DFT results

LuAgTe₂(100) surface (P-42₁m, #113), slab thickness = 10.3 Å
functional: WC
ionization energy: 5.22 eV

Sr₂IrZn₇ (P-4m2, #115), V_{Sr}×, 30-atom supercell, referenced to the pure elements
functional: SG4
remark: doubtful: it includes the strain energy of another functional's geometry
E_form: 3.34 eV

tetragonal silicon disulfide, Li_{Si}, 1 in every 8 substituted
functional: r2SCAN
M_tot per cell: 0.999 μB
maximum local spin moment: 0.324 μB

BaCaZn2Sn2 (P-3m1), (11-20) surface, 4.7 Å film
functional: PBEsol
electronic density of states near the Fermi level (within about 0.2 eV): 0.351 states/eV per atom

Rb₂AgBr₃Cl (Amm2, #38), V_{Ag}×, 28-atom supercell, referenced to the pure elements
functional: r2SCAN+rVV10
remark: doubtful: it includes the strain energy of another functional's geometry
E_form: 2.01 eV

NdRu₂Ge₂(100) surface (I4/mmm, #139), slab thickness = 6.3 Å
functional: MACE-MPA-0 (machine-learned potential)
γ_surf: 1.66 J/m²

Pd₄NiAlP (P4/mmm, #123)
functional: MS0
electronic density of states near the Fermi level (within about 0.4 eV): 0.252 states/eV per atom

MgZn₆O₇ (Imm2, #44), V_{Zn}× (site 1 of 3), 28-site supercell
functional: HSE06
calculated widest DOS gap near the Fermi level EF: 1.551 eV
calculated electronic gap between occupied and empty levels: 0.278 eV
M_tot per cell: 2 μB
maximum local spin moment: 0.450 μB

YLuAu₆ (Pmm2, #25)
functional: r2SCAN+rVV10
electronic density of states near the Fermi level (within about 0.4 eV): 0.332 states/eV per atom
alloy formation enthalpy from the Pmmn parent compounds YAu₃ and LuAu₃: 1.827 meV per atom

Ba₂TiMoO₆ (I4/mmm, #139), S_{O}, 1 in every 18 substituted
functional: r2SCAN
electronic density of states near the Fermi level (within about 0.4 eV): 0.361 states/eV per atom

Hf₂MoGa₅ (I4/mmm, #139)
functional: SOGGA11
electronic density of states near the Fermi level (within about 0.4 eV): 0.488 states/eV per atom

Y₃C (Immm, #71)
functional: HSE06
atomic volume: 25.8 Å3/atom

Ni₃Cu₂Al(0001) surface (P-3m1, #164), slab thickness = 12.3 Å
functional: HSE06
electronic density of states near the Fermi level (within about 0.2 eV): 0.364 states/eV per atom

Nb₂CuCS₂(11-20) surface (P3m1, #156), slab thickness = 5.0 Å
functional: HSE06
remark: doubtful: it includes the strain energy of another functional's geometry
γ_surf: 1.27 J/m²

antifluorite Mg2Ge (Fm-3m), (110) surface, 9.0 Å film
functional: HSE06
electron affinity (EA): 3.26 eV

Cs₂LiPO₄ (Cmc2₁, #36), Na_{Li}, 1 in every 4 substituted
functional: r2SCAN
substitutional energy: 0.85 eV

La₃AuO₆ (P2/m, #10)
functional: HSE06
calculated E_gap: 3.31 eV

Sn2Se3 (R-3c)
functional: PBEsol
atomic volume: 27.4 Å3/atom

ordered W₀.₅Mo₁.₅C (P2, #3), V_{C}× (site 4 of 4), 24-atom supercell, referenced to the pure elements
functional: HSE06
remark: doubtful: it includes the strain energy of another functional's geometry
E_form: 1.22 eV

BaTiS₄(001) surface (C2/c, #15), slab thickness = 13.9 Å
functional: HSE06
ionization energy: 5.80 eV

Si₂CN₄ (Pc, #7), Nb_{Si}, 1 in every 8 substituted
functional: optB86b-vdW
calculated widest DOS gap near the Fermi level EF: 2.587 eV
calculated electronic gap between occupied and empty levels: 0.154 eV

U₂Ir₂Sn(100) surface (P4/mbm, #127), slab thickness = 7.6 Å
functional: r2SCAN
electronic density of states near the Fermi level (within about 0.2 eV): 1.073 states/eV per atom
DOS spin polarization near EF: 61.07 %
maximum local spin moment: 2.441 μB

TaWN(11-20) surface (P3m1, #156), slab thickness = 7.6 Å
functional: TM
electronic density of states near the Fermi level (within about 0.2 eV): 0.638 states/eV per atom

Zr3AlN (Cmcm), Sc substituting for Zr (15-fold site), 1 in 18
functional: PET-OMat-S (machine-learned potential)
substitutional energy: 0.08 eV

NiAg₈(110) surface (I4/mmm, #139), slab thickness = 12.0 Å
functional: HSE06
work function Φ: 4.17 eV

Hf4AuS8 (F-43m)
functional: PBEsol
bulk elastic modulus: 71 GPa

MgCdZn₃Te₅, film, in (010) orientation,, thickness ≈ 9 Å, indices referred to the ordered cell, S substituted for the outermost Te
functional: optPBE-vdW
electron affinity (EA): 4.17 eV

BaPtGa₃ (C2/c, #15)
functional: HSE12s
electronic density of states near the Fermi level (within about 0.4 eV): 0.366 states/eV per atom

Nb4W3 (P1), neutral Nb vacancy (site 2 of 4), 35-atom cell
functional: r2SCAN
mean outward displacement of first-shell atoms from the defect site: -0.036 Å
largest atomic shift in the host crystal: 0.134 Å

δ1-molybdenum mononitride, Sb_{Mo}, doped with 25% antimony
functional: PBEsol
electronic density of states near the Fermi level (within about 0.4 eV): 0.445 states/eV per atom

SiSSe (P21/c), sheet, 3 layers
functional: PET-OMAD-S+D3(BJ) (machine-learned potential)
energy of cleavage: 0.39 J/m²

GeSbTe₃, As_{Ge} in a sheet, doped with 25% arsenic
functional: r2SCAN
distance between the outermost atomic planes: 7.279 Å
mean dopant-site bond length (CN = 3): 2.756 Å
ΔA_atom/A_atom: 0.508 %